cobalt monoaluminide (Pm3̄m, cubic), stretched along [221], otherwise unconstrained | r²SCAN | small-strain Young's modulus 372 GPa